- amorphous InGaZnO4, Zn atom (bonded to 4 O; 3.31 Å from the defect) at an O vacancy holding one H (charge +1; as H on metal; the missing O was bonded to 1 In and 2 Ga; nearest metals Ga at 1.9 Å, Ga at 2.1 Å, In at 2.3 Å, Zn at 2.8 Å and Zn at 3.1 Å): HSE06 on r2SCAN geometries (remark: such values missed their lab check; a learned potential made the glass; includes a lasting rearrangement of the glass) quadrupole coupling C_Q of ⁶⁷Zn 25.5 MHz